* Be2Zn2STe3 in Cm, monoclinic: PBEsol directionally averaged hole effective mass (harmonic mean) 0.265 mₑ
* HfZr3S8 in I-42m: r²SCAN directionally averaged hole effective mass (harmonic mean) 0.527 mₑ
* ordered W0.25Mo0.75Te2 in Pmm2, orthorhombic, under uniaxial strain of +2% in the [100] direction, other dimensions fixed: rev-vdW-DF2 directionally averaged hole effective mass (harmonic mean) 1.404 mₑ, σ (uniaxial, tension positive) 2.334 GPa
* vacancy-ordered double perovskite Rb2SnBr6 in Fm-3m, +1% biaxial strain in the (110) plane: GLLB-SC (remark: doubtful) directionally averaged hole effective mass (harmonic mean) 1.538 mₑ
* pyrochlore lutetium titanate in Fd-3m, cubic, pressurized to 8 GPa: PBEsol (remark: doubtful) directionally averaged hole effective mass (harmonic mean) 1.145 mₑ
* Mg5Hg2SeTe6 in Imm2: r²SCAN directionally averaged hole effective mass (harmonic mean) 0.493 mₑ
* Mg3H4O5 in P-3m1, trigonal, under uniaxial strain of +2% in the [1-100] direction: rev-vdW-DF2 directionally averaged hole effective mass (harmonic mean) 1.321 mₑ, energy relative to the unstrained structure 1.476 meV/atom, σ (uniaxial, tension positive) 3.204 GPa
* HAlO2, two-dimensional structure, in-plane uniaxial ε = -1.2%, ⊥ shortest lattice translation: PBEsol directionally averaged hole effective mass (harmonic mean) 0.756 mₑ, energy relative to the unstrained structure 1.076 meV/atom, uniaxial stress as force per unit width (positive for tension) -2.032 N/m
* Na4SnO3 in Cc, monoclinic, -2.4% biaxial (100) strain at constant perpendicular cell length: GLLB-SC directionally averaged hole effective mass (harmonic mean) 2.138 mₑ
* LiBaP in P-62m, hexagonal: PBEsol directionally averaged hole effective mass (harmonic mean) 0.295 mₑ, shear modulus (VRH average) 16.60 GPa, VRH Young's modulus 43.77 GPa, single-crystal elastic constant C11 49.14 GPa, single-crystal elastic constant C12 33.47 GPa
* La2LuAlO6 in C2/m, monoclinic, under uniaxial strain of -3.6% in the [010] direction, other dimensions fixed: optB88-vdW (remark: doubtful) directionally averaged hole effective mass (harmonic mean) 1.300 mₑ
* KYZr2O6 in P4/mmm, tetragonal: PBE directionally averaged hole effective mass (harmonic mean) 1.637 mₑ
* orthorhombic MgGeN2 in Pna21: MS2 directionally averaged hole effective mass (harmonic mean) 0.560 mₑ
* Pb2GeSe3 in P3m1, trigonal, ordering with P3m1 symmetry, 33% of pairs unlike: PBE (remark: doubtful: the cells may differ in a second way, such as a distortion that only some of them made, so their differences needn't come from the stated change) directionally averaged hole effective mass (harmonic mean) 0.153 mₑ, ΔE relative to the P-3m1 ordered structure (33% unlike pairs) -0.433 meV/atom
* CdZn6O7 in Imm2, orthorhombic, biaxially strained by +2.4% in the (010) plane: LDA (remark: doubtful: the gap is so narrow that the bands may be inverted) directionally averaged hole effective mass (harmonic mean) 0.170 mₑ
* Sb2FeGaO6 in R3, rhombohedral, biaxially strained by -3% in the (0001) plane: WC (remark: doubtful: the k-points may have missed a band edge, or a crossing of bands) directionally averaged hole effective mass (harmonic mean) 1.882 mₑ
* PbMgSSe in Pmm2, orthorhombic: MS2 directionally averaged hole effective mass (harmonic mean) 0.302 mₑ
* Mg2Cd2SSeTe2 in Pmm2: PBE (remark: doubtful) directionally averaged hole effective mass (harmonic mean) 0.315 mₑ
* ordered Cd0.5Mg0.5Te in P3m1, trigonal: PBEsol directionally averaged hole effective mass (harmonic mean) 0.295 mₑ
* CaLaAlO4 in I4mm, tetragonal: PBEsol directionally averaged hole effective mass (harmonic mean) 1.402 mₑ, shear modulus (VRH average) 91.51 GPa, VRH Young's modulus 232.3 GPa, single-crystal elastic constant C11 281.2 GPa, single-crystal elastic constant C12 93.70 GPa
* Ga3P2As in P3m1, trigonal, +1.5% shear, axes [11-20] and [0001]: PBEsol directionally averaged hole effective mass (harmonic mean) 0.164 mₑ, energy relative to the unstrained structure 0.640 meV/atom, shear component of the stress tensor 0.661 GPa
* cuprous bromide, two-dimensional structure, fixed CuI cell: LDA directionally averaged hole effective mass (harmonic mean) 1.513 mₑ
* ordered Mg0.5Zn0.5Te in R3m, rhombohedral: PBEsol directionally averaged hole effective mass (harmonic mean) 0.267 mₑ
* Pb2Zn2TeSe3 in Fmm2: mBJ directionally averaged hole effective mass (harmonic mean) 0.874 mₑ
* NaBiO3 in C2/m: r²SCAN (remark: doubtful) directionally averaged hole effective mass (harmonic mean) 4.581 mₑ
* ordered In0.125Ga0.875Sb in P3m1, trigonal: LAK directionally averaged hole effective mass (harmonic mean) 0.152 mₑ
* Sn3SeO6 in P-1, triclinic: LDA (remark: doubtful) directionally averaged hole effective mass (harmonic mean) 2.378 mₑ
* MgGe3Zn2O6 in P3m1, trigonal, fixed MgSn3Zn2O6 cell: r2SCAN+rVV10 (remark: doubtful) directionally averaged hole effective mass (harmonic mean) 1.086 mₑ
* La4Zr3O12 in R-3, rhombohedral: PBE directionally averaged hole effective mass (harmonic mean) 1.147 mₑ
* In2Ga2AlN5 in Imm2: LDA directionally averaged hole effective mass (harmonic mean) 0.277 mₑ
* CaLa2TiO6 in P21/c, +1.5% uniaxial strain along [010]: PBEsol (remark: doubtful) directionally averaged hole effective mass (harmonic mean) 2.774 mₑ
* SnSi2O6 in C2, monoclinic, under uniaxial strain of -1% in the [001] direction: PBEsol directionally averaged hole effective mass (harmonic mean) 2.946 mₑ, energy relative to the unstrained structure 0.351 meV/atom, σ (uniaxial, tension positive) -0.613 GPa